Calculated properties

DFT (PBE) gives a fcc cobalt(110) slab (3.7 Å thick film) an E_vac − E_F of 4.34 eV. Experimentally, Co (fcc, Fm-3m) has a work function of 5 eV.